DFT results

## reaction Pt(CH3)3(Cp)* → Pt(CH3)3* + (Cp)* on Si-terminated PtSi(011) (axes b < a < c) precovered with 2.5 H per nm², cell cross-section 1.58 nm^2
harmonic transition-state theory on optB88-vdW//rev-vdW-DF2 results
remark: the same calculation in rev-vdW-DF2 missed its lab check on clean surfaces' barriers; the path may rise further; any barrier to entering the layer is left out; only an estimate, as no saddle converged; may be too fast, as any rise to the separated fragments isn't counted
log10(reaction probability per collision from the gas) at 300 °C, site blocking by the layer ignored: -0.3

## a-In-Ga-O (cation ratio In:Ga = 1:2), O atom (bonded to 1 In and 3 Ga; to 1 In and 2 Ga without the defect; 3.81 Å from the defect) at an O vacancy holding one H (charge +1; as H on metal; the missing O was bonded to 1 In and 2 Ga; nearest metals Ga at 1.9 Å, In at 2.2 Å, Ga at 2.3 Å, Ga at 3.1 Å and Ga at 3.7 Å)
HSE06 on r2SCAN geometries results
remark: such values missed their lab check; a learned potential made the glass
¹⁷O quadrupolar coupling constant C_Q: 2.78 MHz

## monoclinic gallium(III) oxide, missing O atom next to Ga-site Ca, most stable geometry for each charge state
r2SCAN results
remark: the supercell may bias an open shell's anisotropy; not checked against measurements
biaxial strain coefficient of the formation energy ((001) plane, tensile strain positive) in charge state +2, Fermi energy at the valence-band maximum: -75 meV/%
strain derivative of the defect formation energy under uniaxial tension along [100], charge state +2, Fermi level at the VBM: 34 meV/%

## rhodium metal (Rh) [Fm-3m, cubic], cleavage along a (111) plane doped with Ni at Rh sites, Ni coverage 4.0 atoms nm⁻² or 1 per 4 primitive 1×1 cells, no net cell charge, cleavage through a 2.19 Å interlayer gap
r2SCAN results
remark: not checked against measurements; r2SCAN probably overstates the clean faces' magnetism
W_sep(with Ni) − W_sep(pure) per Ni atom for rigid cleavage: -0.15 eV
critical cleavage stress σ_c for rigid separation: 33.4 GPa
peak traction change Δσ_max/σ_max,0 relative to the pure crystal: -3.2 %